Calculated properties

| Formula | Case | Functional | Remark | Shortest bond length Mo-Mo [Å] | Longest bond length Mo-Mo [Å] | Bond length Mo-Cl (to the adsorbate) [Å] |
|---|---|---|---|---|---|---|
| bare Mo(110) | surface Mo atom (bonded to 10 Mo, and to Cl of the adsorbate; 0.1 Å above the adsorbate-free surface's top heavy atom; one of 3 alike) beside intact adsorbed SiCl4, coverage 0.89 per nm² | r²SCAN+rVV10 | at best metastable, as a reacted form is lower | 2.68 | 3.18 | 2.75 |